Calculated properties

The (110) surface of AlInGaPSb2 (C2221) (11.5 Å film) was studied in PBE0@PBE, where its computed smallest direct gap equals 1.938 eV.

Within DFT-HSE06, a sheet of ScBi2SbTe6 (Cm) (1 layer) is found to have a computed smallest direct gap of 1.858 eV.

Within DFT-r2SCAN, antifluorite magnesium silicide(111) (slab thickness = 18.3 Å) is found to have a computed smallest direct gap of 1.446 eV. Measurements on bulk Mg2Si (fluorite, Fm-3m) find a smallest direct gap of 2.1 eV (Γ15 to Γ1 transition, from optical spectra).

Within HSE06@PBE, Sb$_{6}$SSe$_{2}$Te$_{6}$ (Cm) is found to have a computed smallest direct gap of 0.467 eV.